DD-r2SCANH with spin-orbit coupling run on trigonal MgGaSe2Br [P-3m1] finished: energy by which the lowest direct gap exceeds the band gap with the DD-r2SCANH functional = 0.00 eV